Computed values

1. calcium fluoride [Fm-3m, #225], interstitial N: r2SCAN meta-GGA nearest-neighbor N-F distance (charge state +2) 1.41 angstrom, nearest-neighbor N-F distance (charge state +1) 1.41 angstrom, nearest-neighbor N-F distance (charge state 0) 1.45 angstrom, nearest-neighbor N-F distance (charge state -1) 2.48 angstrom, nearest-neighbor N-Ca distance (charge state -2) 2.29 angstrom